r2SCAN run on CoMn (Pm3̄m), uniaxially strained by +1.5% along [001] finished: electronic DOS in a window of about ±0.2 eV centered on the Fermi energy = 0.752 states/eV per atom, mean Fermi velocity ⟨vF⟩ = 3.554 10⁵ m/s, spin polarization around the Fermi energy = 86.32 %, largest atomic spin magnetic moment = 2.994 Bohr magnetons, strain energy = 3.122 meV atom⁻¹, uniaxial stress σ (positive in tension) = 3.299 GPa
r2SCAN run on CInTi₂ (R3̄m) finished: electronic DOS in a window of about ±0.2 eV centered on the Fermi energy = 0.320 states/eV per atom, mean Fermi velocity ⟨vF⟩ = 4.574 10⁵ m/s
PBEsol run on ScTi2FeO6 (R3) finished: electronic DOS in a window of about ±0.2 eV centered on the Fermi energy = 0.388 states/eV per atom, spin polarization around the Fermi energy = -98.92 %, largest atomic spin magnetic moment = 3.405 Bohr magnetons
r2SCAN run on La2Cu3Al4Ge (P-4m2), on the lattice of La2Au3Al4Ge finished: electronic DOS in a window of about ±0.2 eV centered on the Fermi energy = 0.399 states/eV per atom
PBEsol run on LaMnNP (P4/nmm) finished: electronic DOS in a window of about ±0.2 eV centered on the Fermi energy = 0.476 states/eV per atom, spin polarization around the Fermi energy = -26.82 %, polycrystalline shear modulus in the Voigt-Reuss-Hill approximation = 85.48 GPa, isotropic Young's modulus in the Voigt–Reuss–Hill (VRH) scheme = 219.5 GPa, elastic tensor component C11 = 270.2 GPa, elastic tensor component C12 = 129.7 GPa
HISS run on CaNbS₃ (Pm3̄m) finished: electronic DOS in a window of about ±0.2 eV centered on the Fermi energy = 0.221 states/eV per atom
LDA run on AuBaGaPd (R3m) finished: electronic DOS in a window of about ±0.2 eV centered on the Fermi energy = 0.532 states/eV per atom, mean Fermi velocity ⟨vF⟩ = 5.906 10⁵ m/s
WC run on Li₅Sc₄Zr (P4/mmm) finished: electronic DOS in a window of about ±0.2 eV centered on the Fermi energy = 1.357 states/eV per atom